GGA-PBEsol predicts that cubic CsPbBr3 (Pm-3m) (+3% biaxial strain in the (111) plane, other dimensions held) has an energy difference ΔE with respect to the unstrained lattice of 9.173 meV/atom and a direction-averaged in-plane stress σip (positive for tension) of 1.186 GPa.
CHGNet 0.3.0 (machine-learned potential) predicts that MgGa₂S₂Se₂ (C2) (ε_biax = +2.25% in the (001) plane) has an energy difference ΔE with respect to the unstrained lattice of 3.345 meV/atom and a direction-averaged in-plane stress σip (positive for tension) of 0.870 GPa.
MACE-MPA-0 (machine-learned potential) gives NbTi3O8 (Pmm2) (+4.5% biaxial strain in the (100) plane) an energy difference ΔE with respect to the unstrained lattice of 34.39 meV/atom and a direction-averaged in-plane stress σip (positive for tension) of 6.573 GPa.
PET-OMAD-S (machine-learned potential) gives ZrTi₂NbSi₈ (Pm) (uniaxially strained by +2% along [100], zero transverse strain) an energy difference ΔE with respect to the unstrained lattice of 4.147 meV/atom and a uniaxial tensile stress (negative in compression) of 4.434 GPa.
MACE-MPA-0 (machine-learned potential) predicts that MgMn6Sn6 (P6/mmm) (+2% biaxial strain in the (0001) plane) has an energy difference ΔE with respect to the unstrained lattice of 6.567 meV/atom and a direction-averaged in-plane stress σip (positive for tension) of 2.711 GPa.
GFN1-xTB (tight binding) predicts that ordered In₀.₂₅Ga₀.₇₅N (P3m1) (uniaxial strain ε = -3% along [0001]) has an energy difference ΔE with respect to the unstrained lattice of 6.544 meV/atom and a uniaxial tensile stress (negative in compression) of -4.973 GPa.
PET-MAD-S 1.6 (machine-learned potential) predicts that SnGeSi₁₂ (R3m) (+1.5% biaxial strain parallel to (0001), zero out-of-plane strain) has an energy difference ΔE with respect to the unstrained lattice of 5.858 meV/atom and a direction-averaged in-plane stress σip (positive for tension) of 2.838 GPa.
DFT-LDA predicts that ordered TiSe₀.₅S₀.₅ (Pmm2) (ε_biax = +2.4% in the (010) plane) has an energy difference ΔE with respect to the unstrained lattice of 15.96 meV/atom and a direction-averaged in-plane stress σip (positive for tension) of 7.200 GPa.
SevenNet-0 (machine-learned potential) predicts that CdTi2SnO6 (R3) (+3.6% shear strain between [0001] and [11-20]) has an energy difference ΔE with respect to the unstrained lattice of 1.123 meV/atom and a τ_shear of 0.758 GPa.
GGA-PBEsol predicts that wurtzite Si₀.₅Ge₀.₅ (ε_biax = +1.6% in the (10-10) plane) has an energy difference ΔE with respect to the unstrained lattice of 6.288 meV/atom and a direction-averaged in-plane stress σip (positive for tension) of 2.880 GPa.
GGA-PBE gives In4TeSe2S (Fmm2) (-1% biaxial strain in the (001) plane) an energy difference ΔE with respect to the unstrained lattice of 0.982 meV/atom and a direction-averaged in-plane stress σip (positive for tension) of -0.532 GPa.
Stillinger-Weber (force field) gives ordered Hg₀.₅Zn₀.₅Te (P3m1) (ε_biax = -0.75% in the (0001) plane) an energy difference ΔE with respect to the unstrained lattice of 0.937 meV/atom and a direction-averaged in-plane stress σip (positive for tension) of -0.642 GPa.